Calculated properties

BaPt2In (space group R-3m) | MS1 | formation enthalpy: -0.68 eV/atom
MgCd2Ge3As6 (space group C2) | r2SCAN+SOC | formation enthalpy: -0.16 eV/atom
Mg4ScAg (space group P4/mmm) | TM | formation enthalpy: -0.08 eV/atom
RbBrF (space group I4/mmm) | r2SCAN | formation enthalpy: -2.02 eV/atom
Si6C3SnGe2 (space group Fmm2) | PBEsol | formation enthalpy: 0.37 eV/atom
Ir2B3 (space group P63/mmc) | HSE06 | formation enthalpy: -0.19 eV/atom
CaLiLuIn (space group F-43m) | MS2 (remark: doubtful: it includes the strain energy of another functional's geometry) | formation enthalpy: -0.24 eV/atom
chalcopyrite ZnSnAs2 | rev-vdW-DF2 | formation enthalpy: -0.16 eV/atom [expt.: formation enthalpy = -58.6 kJ/mol]
MoTaNb2W4 (space group C2/m) | PET-OMat-S (machine-learned potential) | formation enthalpy: -0.07 eV/atom
HfTi2SiO8 (space group Imm2) | r2SCAN | formation enthalpy: -3.30 eV/atom
La2AlInO6 (space group R-3) | LDA (remark: doubtful: it includes the strain energy of another functional's geometry) | formation enthalpy: -3.16 eV/atom
NbSn3S2Se6 (space group P3m1) | r2SCAN+D3(BJ) | formation enthalpy: -0.37 eV/atom
AlBP2 (space group Pmc21) | MS1 | formation enthalpy: -0.42 eV/atom
Na2YAgI5Br (space group P1) | r2SCAN | formation enthalpy: -1.50 eV/atom
GeSe2 (space group P3121) | PBEsol | formation enthalpy: -0.15 eV/atom [expt.: GeSe2 (phase not stated): formation enthalpy = -93.2 kJ/mol (298.15 K)]
LaRh2Si2C (space group I4/mmm) | LDA | formation enthalpy: -0.83 eV/atom
Zn2AsI (space group I-42d) | PBEsol | formation enthalpy: -0.34 eV/atom
Zr2TiC3 (space group I4/mmm) | PBEsol | formation enthalpy: -0.86 eV/atom
MgLa2SnO6 (space group R-3) | HSE06 (remark: doubtful: it includes the strain energy of another functional's geometry) | formation enthalpy: -2.93 eV/atom
HfZrRu2Sb2 (space group P-4m2) | vdW-DF3-opt1 | formation enthalpy: -0.53 eV/atom
Pb3GeO8 (space group R-3) | r2SCAN | formation enthalpy: -1.09 eV/atom
Bi4TeSO12 (space group C222) | PBEsol+D3(BJ) (remark: doubtful: it includes the strain energy of another functional's geometry) | formation enthalpy: -1.32 eV/atom
AlB2-type ScZn2 | HSE06 (remark: doubtful: it includes the strain energy of another functional's geometry) | formation enthalpy: -0.37 eV/atom
CuAl2Se3I (space group Cm) | LDA (remark: doubtful: it includes the strain energy of another functional's geometry) | formation enthalpy: -0.72 eV/atom
InAl2P2Sb (space group P3m1) | PET-OMAD-S (machine-learned potential) | formation enthalpy: -0.26 eV/atom
Rb2SBr4I2 (space group C2/m) | MACE-MPA-0 (machine-learned potential) | formation enthalpy: -0.88 eV/atom
α-quartz SiO2 (space group P3_121) | LDA (remark: doubtful: it includes the strain energy of another functional's geometry) | formation enthalpy: -3.16 eV/atom [expt.: formation enthalpy = -910.7 kJ/mol (alpha quartz, single crystal, 298.15 K)]
EuAgSn3 (space group I4mm) | PBEsol | formation enthalpy: -0.35 eV/atom
Pb3ZnSeTe3 (space group Pm) | r2SCAN | formation enthalpy: -0.46 eV/atom
Te3Se5O18 (space group R3) | r2SCAN (remark: doubtful: it includes the strain energy of another functional's geometry) | formation enthalpy: -0.71 eV/atom
ScLiS2 (space group P3m1) | PBEsol | formation enthalpy: -1.80 eV/atom
TiCuAl4 (space group P3m1) | HSE06 (remark: doubtful: it includes the strain energy of another functional's geometry) | formation enthalpy: -0.03 eV/atom